formula	method	remark	result
WSi2 on BAs(001)	r²SCAN with HSE06 band edges	this method failed a lab check: a barrier's change between two contacts on one III–V crystal; this method failed a lab check: a barrier's change between two nitrides or other such compounds on Si or Ge	n-type Schottky barrier 1.61 eV; p-type Schottky barrier 0.15 eV
KPrO2 (10-14)/Lu2WO6 (001) heterojunction	r²SCAN+rVV10 with HSE06 band edges	4f levels left out	valence band offset of KPrO2 with respect to Lu2WO6 0.67 eV; conduction band offset of KPrO2 with respect to Lu2WO6 0.95 eV
Fm-3m Li2Se(110) on P4/nmm PrOBr(001)	r²SCAN+rVV10 with HSE06 band edges	4f levels left out	valence band offset of Li2Se with respect to PrOBr 2.05 eV; conduction band offset of Li2Se with respect to PrOBr 0.35 eV
crystalline Zr3HfN4 in contact with amorphous HfO2, interfacial oxygen 4.5 nm⁻²	r²SCAN with HSE06 band edges	a learned potential made the glass; doubtful	p-type Schottky barrier 3.865 eV
Cu (111) deposited on B-terminated HfB2 (0001)	r²SCAN+rVV10	-	interface separation energy 4.09 J m-2; work of adhesion (limited to the metal's work of cohesion) 3.71 J m-2; contact angle (CA) 0 °; interfacial distance 1.80 Å
SrZrO3/LaScO3 heterostructure (substrate: LaScO3(001))	a dielectric-dependent hybrid+SOC	this method failed a lab check: barrier for electrons	conduction band offset of LaScO3 with respect to SrZrO3 0.803 eV
crystalline AlTi in contact with amorphous ZrO2, interfacial oxygen 4.5 nm⁻²	DFT (r2SCAN)	a learned potential made the glass	Φ_m,vac (separated metal slab) 4.316 eV; work of adhesion W_ad for rigid separation 3.199 J m-2
β-Al0.5Ga1.5O3/β-AlGaO3 on β-Al0.5Ga1.5O3(010)	a dielectric-dependent hybrid+SOC	-	conduction band offset of β-AlGaO3 with respect to β-Al0.5Ga1.5O3 0.616 eV; computed E_g(β-Al0.5Ga1.5O3) 5.583 eV; computed E_g(β-AlGaO3) 6.261 eV
Al3Ta in contact with amorphous ZrO2	DFT (r2SCAN)	a learned potential made the glass	Φ_m,vac (separated metal slab) 4.190 eV; work of adhesion W_ad for rigid separation 2.057 J m-2
I4/mmm Mn3Ga(001) on P-3m1 Er2O2Se(01-11)	r²SCAN+rVV10	this method failed a lab check: work of separation	work of separation per unit area 1.25 J m-2
TiZn3/GaN (0001) interface	r²SCAN with HSE06 band edges	this method failed its lab check	n-type Schottky barrier 0.25 eV; p-type Schottky barrier 2.90 eV
BaHI (001) contacted by Th (100)	r²SCAN+rVV10 with HSE06 band edges	this method failed a lab check: a barrier's change between two metals on one substrate	n-type Schottky barrier 0.44 eV; p-type Schottky barrier 3.05 eV